Relaxed structures from a DFT study of Sb on Ge's site in Ge4SeS3 (P-1)

They can include metastable forms and reference structures, such as a clean host or a free molecule. Learned potentials proposed many of the starting structures, and made any amorphous part.

A periodic cell (Ge31S24SbSe8, charge +1), relaxed in r2SCAN+rVV10:
64
Lattice="2.3529 -11.3034 -0.0003 -11.5463 -0.0593 -0.0006 -3.515 2.8268 -10.6645" pbc="T T T"
Ge -2.289 -1.723 -9.482
Ge -6.851 -7.429 -9.43
Ge -1.087 -7.441 -9.445
Ge -10.256 -4.625 -9.383
Ge -4.549 -4.59 -9.415
Ge -8.02 -1.766 -9.438
Ge -11.466 1.012 -9.367
Ge -5.707 1.03 -9.379
S -9.223 -7.873 -9.084
S -3.457 -7.855 -9.091
S -12.679 -5.05 -9.096
S -6.917 -5.008 -9.058
S -10.395 -2.215 -9.092
S -4.646 -2.182 -9.085
S -13.868 0.619 -9.066
S -8.093 0.645 -9.076
S -9.777 -5.032 -7.017
S -4.028 -5.043 -6.999
S -10.924 0.619 -7.005
S -5.178 0.654 -7.008
Se -6.348 -7.804 -6.935
Se -0.575 -7.769 -6.95
Se -7.539 -2.142 -6.936
Se -1.737 -2.035 -6.935
Ge -3.844 -7.487 -6.711
Ge -9.604 -7.44 -6.719
Ge -7.403 -4.656 -6.683
Ge -10.723 -1.764 -6.716
Ge -5.036 -1.744 -6.702
Ge -8.551 0.979 -6.699
Ge -2.818 1.014 -6.691
Sb -1.599 -4.623 -6.639
Ge -9.908 -9.547 -3.964
Ge -4.158 -9.517 -3.961
Ge -7.686 -6.788 -3.952
Ge -5.336 -3.867 -3.962
Ge -8.869 -1.12 -3.953
Ge -1.927 -6.765 -3.91
Ge -11.073 -3.89 -3.934
Ge -3.103 -1.084 -3.946
S -7.537 -9.188 -3.663
S -1.779 -9.153 -3.66
Se -10.957 -6.418 -3.749
Se -5.175 -6.39 -3.735
S -8.716 -3.529 -3.662
S -2.953 -3.497 -3.679
Se -12.134 -0.765 -3.732
Se -6.358 -0.735 -3.739
S -4.62 -9.18 -1.591
S 1.156 -9.145 -1.59
S -8.08 -6.353 -1.582
S -2.3 -6.323 -1.56
S -5.793 -3.529 -1.594
S -0.015 -3.495 -1.579
S -9.252 -0.695 -1.586
S -3.484 -0.669 -1.579
Ge -7.012 -9.579 -1.307
Ge -1.237 -9.555 -1.303
Ge -10.455 -6.788 -1.276
Ge -8.182 -3.931 -1.302
Ge -2.413 -3.896 -1.309
Ge -11.623 -1.128 -1.25
Ge -4.69 -6.766 -1.25
Ge -5.863 -1.108 -1.247

A periodic cell (Ge31S24SbSe8, charge -1), relaxed in r2SCAN+rVV10 with forces of up to 0.13 eV/Å left:
64
Lattice="2.3529 -11.3034 -0.0003 -11.5463 -0.0593 -0.0006 -3.515 2.8268 -10.6645" pbc="T T T"
Ge -6.828 -7.459 -9.463
Ge -2.316 -1.797 -9.457
Ge -12.581 -7.494 -9.439
Ge -10.174 -4.724 -9.371
Ge -8.028 -1.818 -9.403
Ge -11.465 0.946 -9.377
Ge -4.568 -4.601 -9.345
Ge -5.701 1.1 -9.34
S -6.999 -5.034 -9.19
S -9.195 -7.934 -9.142
S -3.413 -7.762 -9.073
S -10.392 -2.288 -9.088
S -4.677 -2.128 -9.13
S -13.868 0.582 -9.075
S -8.091 0.621 -9.082
S -12.601 -5.087 -9.044
S -9.675 -5.139 -7.062
Se -6.327 -7.842 -6.969
Se -0.482 -7.811 -6.957
S -4.473 -4.835 -7.022
S -10.943 0.551 -7.026
S -5.176 0.682 -7
Se -7.504 -2.233 -6.935
Se -1.79 -2.193 -6.922
Ge -9.482 -7.503 -6.771
Ge -7.184 -4.789 -6.774
Ge -3.787 -7.109 -6.723
Ge -10.835 -1.888 -6.727
Ge -5.02 -1.749 -6.746
Ge -8.568 0.958 -6.723
Ge -2.789 0.951 -6.715
Sb -1.333 -4.823 -6.546
Ge -9.923 -9.516 -3.978
Ge -4.143 -9.49 -4.012
Ge -7.708 -6.759 -3.993
Ge -11.129 -3.868 -4.013
Ge -5.344 -3.825 -3.969
Ge -8.88 -1.141 -3.991
Ge -3.105 -1.087 -3.963
Ge -1.966 -6.724 -3.901
Se -10.996 -6.379 -3.76
Se -5.198 -6.347 -3.761
Se -6.373 -0.708 -3.752
S -7.546 -9.17 -3.692
S -1.767 -9.13 -3.678
S -8.711 -3.544 -3.711
Se -12.147 -0.742 -3.732
S -2.954 -3.475 -3.633
S -4.617 -9.162 -1.642
S 1.164 -9.106 -1.606
S -8.08 -6.34 -1.605
S -5.819 -3.496 -1.599
S -9.26 -0.7 -1.609
S -3.5 -0.633 -1.586
S -2.315 -6.296 -1.539
S -0.055 -3.457 -1.546
Ge -6.998 -9.577 -1.333
Ge -1.231 -9.509 -1.311
Ge -10.439 -6.742 -1.254
Ge -8.212 -3.909 -1.349
Ge -2.426 -3.866 -1.251
Ge -4.689 -6.74 -1.243
Ge -11.64 -1.116 -1.226
Ge -5.867 -1.071 -1.248

A periodic cell (Ge31S24SbSe8, atomic moments summing to 0.5 μB), relaxed in r2SCAN+rVV10:
64
Lattice="2.3529 -11.3034 -0.0003 -11.5463 -0.0593 -0.0006 -3.515 2.8268 -10.6645" pbc="T T T"
Ge -1.057 -7.425 -9.453
Ge -2.285 -1.736 -9.472
Ge -6.835 -7.421 -9.441
Ge -10.238 -4.638 -9.389
Ge -4.539 -4.585 -9.396
Ge -8.024 -1.785 -9.425
Ge -11.468 1.014 -9.365
Ge -5.7 1.05 -9.365
S -9.21 -7.868 -9.091
S -3.439 -7.83 -9.09
S -12.652 -5.054 -9.099
S -6.923 -5.004 -9.078
S -10.4 -2.218 -9.092
S -4.645 -2.167 -9.09
S -13.868 0.618 -9.078
S -8.088 0.64 -9.078
Se -0.565 -7.77 -6.95
S -9.772 -5.047 -7.018
S -4.082 -5.005 -6.991
S -10.931 0.602 -7.001
S -5.174 0.649 -6.997
Se -6.348 -7.801 -6.943
Se -7.537 -2.154 -6.92
Se -1.765 -2.074 -6.923
Ge -9.589 -7.451 -6.716
Ge -3.839 -7.429 -6.715
Ge -7.369 -4.682 -6.685
Ge -10.759 -1.799 -6.714
Ge -5.025 -1.761 -6.699
Ge -8.56 0.979 -6.707
Ge -2.803 0.997 -6.703
Sb -1.549 -4.703 -6.565
Ge -9.913 -9.545 -3.968
Ge -4.149 -9.515 -3.966
Ge -7.696 -6.773 -3.967
Ge -11.085 -3.879 -3.953
Ge -5.344 -3.855 -3.98
Ge -8.876 -1.133 -3.958
Ge -3.107 -1.083 -3.957
Ge -1.933 -6.75 -3.921
Se -10.962 -6.41 -3.759
Se -5.182 -6.382 -3.756
S -7.542 -9.179 -3.68
S -1.769 -9.147 -3.674
S -8.704 -3.537 -3.663
S -2.951 -3.491 -3.667
Se -12.136 -0.767 -3.732
Se -6.364 -0.735 -3.734
S -4.619 -9.171 -1.597
S 1.156 -9.139 -1.596
S -8.078 -6.358 -1.581
S -2.308 -6.319 -1.562
S -5.802 -3.523 -1.59
S -0.034 -3.49 -1.573
S -9.268 -0.7 -1.584
S -3.496 -0.665 -1.582
Ge -7.013 -9.58 -1.315
Ge -1.236 -9.551 -1.306
Ge -10.452 -6.776 -1.257
Ge -4.693 -6.75 -1.253
Ge -8.186 -3.935 -1.296
Ge -2.424 -3.891 -1.292
Ge -11.644 -1.13 -1.236
Ge -5.873 -1.109 -1.235

A periodic cell (Ge31S24SbSe8, charge +1), relaxed in r2SCAN+rVV10 with forces of up to 0.11 eV/Å left:
64
Lattice="2.3529 -11.3034 -0.0003 -11.5463 -0.0593 -0.0006 -3.515 2.8268 -10.6645" pbc="T T T"
Sb -1.066 -7.401 -9.467
Ge -6.861 -7.407 -9.444
Ge -10.225 -4.621 -9.355
Ge -4.534 -4.596 -9.377
Ge -8.015 -1.783 -9.427
Ge -2.28 -1.729 -9.448
Ge -11.464 1.008 -9.355
Ge -5.709 0.983 -9.375
S -9.234 -7.87 -9.076
S -3.503 -7.867 -9.081
S -12.662 -4.98 -9.051
S -6.92 -4.999 -9.073
S -10.389 -2.221 -9.088
S -4.642 -2.182 -9.085
S -13.865 0.634 -9.063
S -8.089 0.633 -9.077
S -9.742 -5.031 -6.992
S -3.996 -4.996 -7.009
Se -1.747 -2.117 -6.955
S -10.927 0.611 -7.002
S -5.163 0.64 -7.008
Se -6.354 -7.8 -6.95
Se -0.564 -7.777 -6.885
Se -7.526 -2.145 -6.932
Ge -9.569 -7.428 -6.703
Ge -3.865 -7.386 -6.66
Ge -7.367 -4.661 -6.689
Ge -10.777 -1.792 -6.715
Ge -5.018 -1.763 -6.703
Ge -8.553 0.976 -6.701
Ge -2.793 0.968 -6.691
Ge -1.641 -4.622 -6.638
Ge -9.906 -9.552 -3.952
Ge -4.14 -9.524 -3.975
Ge -7.692 -6.771 -3.959
Ge -11.077 -3.901 -3.982
Ge -5.331 -3.86 -3.975
Ge -8.85 -1.142 -3.981
Ge -3.108 -1.1 -3.955
Ge -1.933 -6.74 -3.926
Se -12.129 -0.775 -3.768
S -7.535 -9.183 -3.679
S -1.769 -9.145 -3.664
Se -10.963 -6.426 -3.74
Se -5.182 -6.384 -3.748
S -8.71 -3.541 -3.669
S -2.953 -3.501 -3.674
Se -6.343 -0.738 -3.743
S -4.619 -9.18 -1.598
S 1.153 -9.142 -1.568
S -8.072 -6.349 -1.59
S -2.31 -6.314 -1.57
S -5.789 -3.531 -1.601
S -0.024 -3.503 -1.606
S -9.248 -0.706 -1.607
S -3.479 -0.666 -1.585
Ge -6.992 -9.585 -1.355
Ge -1.256 -9.553 -1.311
Ge -10.445 -6.769 -1.256
Ge -4.69 -6.755 -1.255
Ge -8.178 -3.926 -1.309
Ge -2.427 -3.892 -1.316
Ge -11.621 -1.166 -1.318
Ge -5.855 -1.117 -1.251

A periodic cell (Ge31S24SbSe8, charge -1), relaxed in r2SCAN+rVV10:
64
Lattice="2.3529 -11.3034 -0.0003 -11.5463 -0.0593 -0.0006 -3.515 2.8268 -10.6645" pbc="T T T"
Sb -12.487 -7.579 -9.556
Ge -6.77 -7.47 -9.419
Ge -8.01 -1.771 -9.421
Ge -2.256 -1.719 -9.432
Ge -11.437 1.027 -9.362
Ge -5.684 1.079 -9.364
Ge -10.249 -4.688 -9.317
Ge -4.495 -4.626 -9.342
S -3.533 -7.798 -9.075
S -12.674 -5.039 -9.052
S -6.885 -5.038 -9.07
S -10.38 -2.246 -9.083
S -4.628 -2.171 -9.091
S -13.845 0.638 -9.052
S -8.079 0.644 -9.064
S -9.212 -7.876 -9.037
S -10.934 0.59 -7.013
S -5.184 0.659 -7.006
Se -6.378 -7.796 -6.896
Se -0.567 -7.782 -6.865
S -9.731 -5.087 -6.946
S -3.995 -5.025 -6.948
Se -7.519 -2.163 -6.929
Se -1.752 -2.138 -6.94
Ge -7.36 -4.703 -6.689
Ge -1.634 -4.671 -6.653
Ge -10.79 -1.809 -6.718
Ge -5.019 -1.744 -6.719
Ge -8.555 0.982 -6.673
Ge -9.533 -7.505 -6.634
Ge -3.837 -7.433 -6.647
Ge -2.795 0.996 -6.647
Ge -9.95 -9.516 -3.993
Ge -4.148 -9.503 -3.984
Ge -7.709 -6.748 -3.976
Ge -1.935 -6.723 -3.991
Ge -11.075 -3.905 -3.966
Ge -8.857 -1.12 -3.964
Ge -5.317 -3.884 -3.944
Ge -3.116 -1.086 -3.944
Se -12.145 -0.754 -3.807
Se -6.355 -0.735 -3.767
S -7.571 -9.148 -3.707
S -1.776 -9.12 -3.7
Se -10.94 -6.418 -3.722
Se -5.172 -6.402 -3.698
S -8.712 -3.519 -3.642
S -2.948 -3.487 -3.636
S -4.585 -9.205 -1.578
S 1.125 -9.14 -1.581
S -8.097 -6.353 -1.564
S -2.306 -6.325 -1.555
S -5.796 -3.524 -1.571
S -0.018 -3.482 -1.584
S -9.273 -0.665 -1.605
S -3.489 -0.634 -1.579
Ge -7.016 -9.515 -1.338
Ge -1.291 -9.498 -1.298
Ge -8.192 -3.942 -1.272
Ge -2.419 -3.917 -1.27
Ge -11.651 -1.124 -1.328
Ge -5.866 -1.089 -1.252
Ge -10.48 -6.774 -1.217
Ge -4.669 -6.786 -1.188

A periodic cell (Ge31S24SbSe8, atomic moments summing to 0.5 μB), relaxed in r2SCAN+rVV10:
64
Lattice="2.3529 -11.3034 -0.0003 -11.5463 -0.0593 -0.0006 -3.515 2.8268 -10.6645" pbc="T T T"
Sb -12.565 -7.518 -9.532
Ge -2.271 -1.728 -9.453
Ge -6.824 -7.442 -9.435
Ge -4.52 -4.606 -9.365
Ge -8.014 -1.779 -9.432
Ge -11.46 1.019 -9.372
Ge -5.713 1.039 -9.38
Ge -10.246 -4.65 -9.341
S -9.229 -7.869 -9.064
S -3.533 -7.82 -9.087
S -12.682 -5.006 -9.058
S -6.909 -5.021 -9.079
S -10.386 -2.232 -9.096
S -4.638 -2.174 -9.096
S -13.863 0.631 -9.068
S -8.093 0.637 -9.079
S -9.749 -5.065 -6.977
S -4.012 -5.008 -6.983
Se -1.756 -2.12 -6.954
S -10.942 0.598 -7.02
S -5.183 0.651 -7.018
Se -6.378 -7.797 -6.924
Se -0.574 -7.776 -6.883
Se -7.525 -2.153 -6.937
Ge -9.558 -7.471 -6.674
Ge -3.863 -7.408 -6.658
Ge -7.374 -4.684 -6.698
Ge -10.789 -1.804 -6.725
Ge -5.023 -1.75 -6.72
Ge -8.567 0.981 -6.694
Ge -2.804 0.987 -6.682
Ge -1.655 -4.637 -6.649
Ge -9.928 -9.542 -3.985
Ge -4.144 -9.514 -3.99
Ge -7.702 -6.764 -3.977
Ge -1.937 -6.727 -3.96
Ge -11.074 -3.906 -3.987
Ge -5.326 -3.87 -3.973
Ge -8.848 -1.134 -3.988
Ge -3.109 -1.089 -3.966
Se -12.136 -0.77 -3.791
Se -6.346 -0.739 -3.765
S -7.552 -9.17 -3.703
S -1.776 -9.128 -3.686
Se -10.952 -6.424 -3.742
Se -5.181 -6.393 -3.736
S -8.707 -3.534 -3.667
S -2.951 -3.491 -3.669
S -4.607 -9.188 -1.601
S 1.142 -9.142 -1.585
S -8.089 -6.357 -1.586
S -2.319 -6.316 -1.57
S -5.791 -3.528 -1.598
S -0.018 -3.491 -1.606
S -9.257 -0.693 -1.619
S -3.483 -0.651 -1.594
Ge -7.002 -9.561 -1.358
Ge -1.269 -9.528 -1.31
Ge -8.184 -3.938 -1.3
Ge -2.421 -3.899 -1.307
Ge -11.63 -1.147 -1.323
Ge -5.858 -1.104 -1.258
Ge -10.467 -6.772 -1.244
Ge -4.692 -6.765 -1.234

A periodic cell (Ge31S24SbSe8, charge +1), relaxed in r2SCAN+rVV10:
64
Lattice="2.3529 -11.3034 -0.0003 -11.5463 -0.0593 -0.0006 -3.515 2.8268 -10.6645" pbc="T T T"
Ge -6.872 -7.422 -9.376
Ge -1.061 -7.392 -9.412
Ge -10.297 -4.629 -9.362
Ge -8.039 -1.775 -9.42
Ge -2.248 -1.747 -9.413
Ge -11.461 1.008 -9.357
Ge -5.702 1.03 -9.361
Ge -4.531 -4.583 -9.31
S -9.23 -7.867 -9.088
S -3.45 -7.837 -9.114
S -12.689 -5.038 -9.071
S -6.919 -5.001 -9.057
S -10.414 -2.212 -9.082
S -4.632 -2.182 -9.084
S -13.858 0.611 -9.085
S -8.092 0.646 -9.073
S -9.774 -5.028 -7.003
S -3.993 -4.99 -6.991
S -10.937 0.618 -6.997
S -5.162 0.656 -7.009
Se -6.36 -7.799 -6.919
Se -0.581 -7.78 -6.929
Se -7.538 -2.139 -6.929
Se -1.751 -2.121 -6.92
Ge -9.617 -7.427 -6.712
Ge -3.853 -7.396 -6.731
Ge -7.405 -4.659 -6.684
Ge -1.605 -4.642 -6.702
Ge -10.781 -1.787 -6.709
Ge -5.031 -1.748 -6.71
Ge -8.562 0.974 -6.702
Ge -2.785 1.001 -6.721
Ge -9.897 -9.563 -4.027
Ge -4.195 -9.528 -3.987
Ge -7.702 -6.772 -3.961
Ge -1.92 -6.706 -3.98
Ge -11.088 -3.886 -3.984
Ge -5.326 -3.858 -3.97
Ge -8.876 -1.136 -3.973
Ge -3.064 -1.131 -4.032
S -7.547 -9.181 -3.659
S -1.792 -9.145 -3.713
Se -10.958 -6.412 -3.75
Se -5.187 -6.382 -3.744
S -8.718 -3.533 -3.671
Se -12.121 -0.771 -3.726
Se -6.367 -0.735 -3.742
S -2.945 -3.511 -3.648
S -4.611 -9.179 -1.614
S 1.203 -9.118 -1.603
S -8.082 -6.336 -1.588
S -2.299 -6.343 -1.601
S -5.807 -3.528 -1.596
S -0.006 -3.507 -1.6
S -9.244 -0.702 -1.59
S -3.502 -0.723 -1.605
Ge -7.003 -9.596 -1.297
Sb -1.245 -9.547 -1.265
Ge -4.683 -6.758 -1.256
Ge -10.449 -6.719 -1.252
Ge -8.199 -3.917 -1.308
Ge -2.385 -3.917 -1.286
Ge -11.61 -1.153 -1.226
Ge -5.918 -1.132 -1.248

A periodic cell (Ge31S24SbSe8, charge -1), relaxed in r2SCAN+rVV10 with forces of up to 0.18 eV/Å left:
64
Lattice="2.3529 -11.3034 -0.0003 -11.5463 -0.0593 -0.0006 -3.515 2.8268 -10.6645" pbc="T T T"
Ge -6.838 -7.444 -9.473
Ge -1.06 -7.46 -9.42
Ge -10.299 -4.682 -9.371
Ge -8.025 -1.815 -9.437
Ge -2.229 -1.815 -9.442
Ge -11.472 1.004 -9.412
Ge -5.697 1.005 -9.399
Ge -4.54 -4.638 -9.213
S -9.234 -7.875 -9.109
S -3.431 -7.888 -9.077
S -12.697 -5.09 -9.073
S -10.402 -2.249 -9.091
S -4.619 -2.25 -9.05
S -13.855 0.554 -9.095
S -8.088 0.61 -9.083
S -6.924 -5.013 -9.02
Se -6.341 -7.822 -6.953
S -9.797 -5.072 -6.991
S -10.941 0.596 -7.035
S -5.151 0.605 -7.021
Se -0.562 -7.82 -6.924
S -3.969 -5.059 -6.924
Se -7.536 -2.16 -6.928
Se -1.738 -2.155 -6.932
Ge -9.6 -7.484 -6.726
Ge -3.829 -7.486 -6.702
Ge -7.44 -4.684 -6.659
Ge -1.57 -4.675 -6.698
Ge -10.782 -1.804 -6.717
Ge -5.027 -1.777 -6.672
Ge -8.57 0.966 -6.706
Ge -2.772 0.955 -6.719
Ge -7.724 -6.775 -3.969
Ge -2.006 -6.632 -4.035
Ge -5.321 -3.863 -3.998
Ge -9.863 -9.591 -3.94
Ge -4.17 -9.501 -3.935
Ge -11.098 -3.917 -3.933
Ge -8.842 -1.124 -3.908
Ge -3.096 -1.064 -3.88
Se -5.202 -6.398 -3.837
Se -12.087 -0.822 -3.779
S -7.491 -9.2 -3.721
S -1.788 -9.035 -3.691
Se -11.013 -6.446 -3.734
S -2.94 -3.499 -3.737
Se -6.319 -0.724 -3.717
S -8.722 -3.537 -3.644
S -2.499 -6.231 -1.673
S -4.64 -9.122 -1.597
S -8.009 -6.395 -1.629
S -5.776 -3.556 -1.62
S -0.078 -3.519 -1.587
S -3.38 -0.846 -1.552
S -9.254 -0.693 -1.561
S 1.427 -9.285 -1.541
Ge -2.52 -3.764 -1.367
Ge -7.057 -9.56 -1.341
Ge 0.875 -6.876 -1.261
Ge -4.858 -6.686 -1.339
Ge -8.155 -4.031 -1.31
Ge -11.649 -1.14 -1.28
Sb -1.12 -8.844 -1.225
Ge -5.705 -1.124 -1.234

A periodic cell (Ge31S24SbSe8, atomic moments summing to 0.5 μB), relaxed in r2SCAN+rVV10:
64
Lattice="2.3529 -11.3034 -0.0003 -11.5463 -0.0593 -0.0006 -3.515 2.8268 -10.6645" pbc="T T T"
Ge -6.864 -7.449 -9.387
Ge -1.056 -7.417 -9.431
Ge -10.298 -4.641 -9.354
Ge -8.03 -1.771 -9.434
Ge -2.247 -1.748 -9.429
Ge -11.467 1.025 -9.377
Ge -5.691 1.039 -9.379
Ge -4.522 -4.605 -9.301
S -9.244 -7.853 -9.084
S -3.446 -7.834 -9.102
S -12.692 -5.054 -9.072
S -6.916 -5.018 -9.051
S -10.404 -2.214 -9.086
S -4.629 -2.191 -9.085
S -13.857 0.605 -9.089
S -8.084 0.646 -9.084
S -9.773 -5.043 -6.983
S -3.988 -5.011 -6.962
S -10.945 0.617 -7.013
S -5.178 0.648 -7.018
Se -6.354 -7.796 -6.905
Se -0.586 -7.776 -6.917
Se -7.537 -2.142 -6.936
Se -1.754 -2.122 -6.93
Ge -9.621 -7.446 -6.691
Ge -3.838 -7.418 -6.699
Ge -7.408 -4.666 -6.681
Ge -1.606 -4.647 -6.701
Ge -10.789 -1.783 -6.712
Ge -5.033 -1.748 -6.709
Ge -8.565 0.981 -6.699
Ge -2.794 1.009 -6.703
Ge -9.894 -9.557 -4.019
Ge -4.201 -9.504 -4.014
Ge -7.703 -6.773 -3.979
Ge -1.928 -6.706 -3.999
Ge -11.086 -3.905 -3.971
Ge -5.313 -3.863 -3.965
Ge -8.869 -1.117 -3.974
Ge -3.055 -1.108 -4.016
Se -12.107 -0.776 -3.754
Se -6.358 -0.727 -3.764
S -7.528 -9.176 -3.683
S -1.793 -9.121 -3.728
Se -10.95 -6.431 -3.738
Se -5.184 -6.385 -3.732
S -8.718 -3.522 -3.668
S -2.938 -3.498 -3.654
S -4.615 -9.174 -1.628
S 1.231 -9.154 -1.591
S -8.086 -6.344 -1.591
S -2.314 -6.343 -1.597
S -5.804 -3.514 -1.595
S -0.01 -3.511 -1.591
S -9.255 -0.689 -1.592
S -3.482 -0.697 -1.598
Ge -7.035 -9.57 -1.306
Ge -8.196 -3.927 -1.307
Ge -2.397 -3.92 -1.287
Ge -5.895 -1.102 -1.261
Sb -1.298 -9.481 -1.211
Ge -10.453 -6.765 -1.241
Ge -4.7 -6.76 -1.241
Ge -11.622 -1.142 -1.239

A periodic cell (Ge31S24SbSe8, charge +3), relaxed in r2SCAN+rVV10 with forces of up to 0.11 eV/Å left:
64
Lattice="2.3529 -11.3034 -0.0003 -11.5463 -0.0593 -0.0006 -3.515 2.8268 -10.6645" pbc="T T T"
Ge -2.311 -1.697 -9.602
Ge -8.093 -1.734 -9.472
Ge -12.522 -7.472 -9.377
Ge -6.945 -7.381 -9.359
Ge -11.444 1.019 -9.359
Ge -5.747 1.015 -9.385
Ge -10.276 -4.628 -9.327
Ge -4.627 -4.536 -9.221
S -4.67 -2.168 -9.167
S -9.27 -7.849 -9.053
S -3.429 -7.824 -9.102
S -10.443 -2.2 -9.077
S -13.875 0.614 -9.113
S -8.121 0.704 -9.104
S -12.67 -5.073 -9.026
S -6.967 -4.953 -9.013
S -5.188 0.674 -7.055
S -9.795 -5.029 -6.961
S -4.017 -4.966 -6.983
Se -1.715 -2.203 -6.964
Se -7.58 -2.084 -6.971
S -10.952 0.626 -7
Se -0.608 -7.856 -6.866
Se -6.427 -7.742 -6.914
Ge -5.099 -1.713 -6.763
Ge -2.805 0.944 -6.77
Ge -9.64 -7.441 -6.654
Ge -1.597 -4.718 -6.7
Ge -10.728 -1.771 -6.7
Ge -8.586 1.018 -6.709
Ge -3.952 -7.357 -6.641
Ge -7.442 -4.603 -6.616
Ge -2.751 -1.476 -4.661
Ge -7.768 -6.746 -3.963
Ge -11.033 -3.864 -3.958
Ge -5.238 -3.884 -3.991
Ge -8.977 -1.063 -4.03
Ge -9.946 -9.556 -3.914
Ge -2.064 -6.319 -3.947
Ge -3.87 -9.55 -3.85
Se -11.077 -6.387 -3.756
Se -12.069 -0.783 -3.752
Se -6.48 -0.714 -3.823
Se -5.258 -6.392 -3.743
S -2.766 -3.823 -3.705
S -8.686 -3.465 -3.711
S -7.564 -9.146 -3.647
S -1.534 -10.028 -3.278
S -3.667 -0.396 -2.006
S -4.589 -9.172 -1.581
S -8.11 -6.262 -1.604
S -5.749 -3.456 -1.645
S -9.286 -0.669 -1.619
S -2.322 -6.39 -1.538
S 0.078 -3.532 -1.524
S 1.341 -9.044 -1.438
Ge -8.162 -3.849 -1.363
Ge -6.039 -1.061 -1.351
Ge -7 -9.559 -1.305
Ge -10.448 -6.649 -1.274
Ge -4.725 -6.757 -1.242
Ge -2.313 -3.968 -1.208
Ge -11.619 -1.158 -1.214
Sb -0.991 -9.489 -0.593

A periodic cell (Ge31S24SbSe8, charge -1), relaxed in r2SCAN+rVV10 with forces of up to 0.18 eV/Å left:
64
Lattice="2.3529 -11.3034 -0.0003 -11.5463 -0.0593 -0.0006 -3.515 2.8268 -10.6645" pbc="T T T"
Ge -6.817 -7.407 -9.476
Ge -1.052 -7.416 -9.397
Ge -10.333 -4.616 -9.385
Ge -8.044 -1.771 -9.439
Ge -2.251 -1.745 -9.437
Ge -11.478 1.039 -9.389
Ge -5.697 1.043 -9.392
Ge -4.545 -4.576 -9.208
S -9.203 -7.833 -9.11
S -3.421 -7.848 -9.061
S -12.717 -5.047 -9.077
S -10.428 -2.19 -9.088
S -13.863 0.613 -9.059
S -8.097 0.651 -9.069
S -6.913 -4.977 -9.029
S -4.635 -2.186 -9.041
Se -6.34 -7.776 -6.956
S -9.8 -5.018 -7.011
S -10.947 0.649 -7.019
S -5.157 0.653 -7.006
Se -0.551 -7.767 -6.916
S -3.988 -5.017 -6.93
Se -7.553 -2.114 -6.929
Se -1.755 -2.115 -6.934
Ge -9.583 -7.426 -6.735
Ge -3.833 -7.443 -6.695
Ge -7.449 -4.632 -6.665
Ge -1.587 -4.628 -6.706
Ge -10.798 -1.76 -6.714
Ge -5.045 -1.73 -6.663
Ge -8.573 1.008 -6.694
Ge -2.776 1.003 -6.688
Ge -2.009 -6.648 -4.049
Ge -11.207 -3.774 -3.963
Ge -5.386 -3.841 -3.965
Ge -9.809 -9.556 -3.909
Ge -4.07 -9.495 -3.924
Ge -7.772 -6.77 -3.94
Ge -8.892 -1.055 -3.889
Ge -3.134 -1.042 -3.882
Se -5.271 -6.365 -3.755
Se -11.058 -6.328 -3.811
Se -12.102 -0.815 -3.83
S -7.424 -9.168 -3.721
S -1.684 -9.032 -3.664
S -8.802 -3.466 -3.669
S -3.001 -3.481 -3.736
Se -6.334 -0.711 -3.708
S -2.439 -6.223 -1.663
S -4.557 -9.132 -1.587
S -8.261 -6.34 -1.608
S -5.855 -3.542 -1.602
S -0.131 -3.469 -1.616
S -9.968 -9.578 -1.535
S -3.409 -0.823 -1.548
S -9.298 -0.625 -1.547
Ge -2.518 -3.714 -1.369
Ge -6.988 -9.51 -1.345
Ge -4.761 -6.719 -1.28
Ge 0.713 -6.347 -1.327
Ge -8.263 -3.942 -1.334
Ge -0.213 -0.86 -1.302
Sb -0.797 -8.752 -1.22
Ge -5.736 -1.109 -1.216
